DFT results

VPtS2Se2 (space group P2/m, no. 10)
functional: PBE+D3(BJ)
volume: 18.7 Å³ per atom

TiZrO4 (space group I41/a, no. 88)
functional: DFT (PBEsol)
volume: 10.6 Å³ per atom